{"compound": "BH2 adsorbed on Rh(211) precovered with 1.7 acac per nm²", "system": "1.78 nm² cell, acac: acetylacetonate", "method": "rev-vdW-DF2", "remark": "this method missed its lab check on clean surfaces; an adsorbed state may be short-lived; the clean surface's cell may differ in width", "weakening of adsorption relative to the clean surface (positive if weaker) [eV]": 0.05}
{"compound": "NH2NH adsorbed on Ru(0001) precovered with 1.3 dmpd per nm²", "system": "1.59 nm² cell, dmpd: 2,4-dimethylpentadienyl", "method": "r2SCAN+rVV10//rev-vdW-DF2", "remark": "the same calculation in rev-vdW-DF2 missed its lab check on clean surfaces; the clean surface's cell may differ in width", "weakening of adsorption relative to the clean surface (positive if weaker) [eV]": 0.30}
{"compound": "MoCp(CO)2(NO) adsorbed on Mo(110) precovered with 9.1 CO per nm²", "system": "1.75 nm² cell", "method": "optB88-vdW//rev-vdW-DF2", "remark": "the same calculation in rev-vdW-DF2 missed its lab check on clean surfaces; an adsorbed state may be short-lived; it may split as it lands", "weakening of adsorption relative to the clean surface (positive if weaker) [eV]": 1.01}
{"compound": "HI adsorbed on Ir(111) already carrying 7.8 Cl adatoms per square nanometre", "system": "1.03 nm² cell", "method": "rev-vdW-DF2", "remark": "this method missed its lab check on clean surfaces; the layer rearranges into a higher form than its reference, and a lower one may exist; an adsorbed state may be short-lived; the search may have missed a lower arrangement of the layer", "weakening of adsorption relative to the clean surface (positive if weaker) [eV]": 0.34}
{"compound": "SiH3SiHSiH3 adsorbed on Ni/Si-terminated NiSi(111) precovered with 1.9 dmap per nm²", "system": "1.54 nm² cell, dmap: 1-dimethylamino-2-propoxide", "method": "r2SCAN+rVV10//rev-vdW-DF2", "remark": "the same calculation in rev-vdW-DF2 missed its lab check on clean surfaces; the layer has a lower arrangement that the search missed; the clean surface's cell may differ in width", "weakening of adsorption relative to the clean surface (positive if weaker) [eV]": 0.28}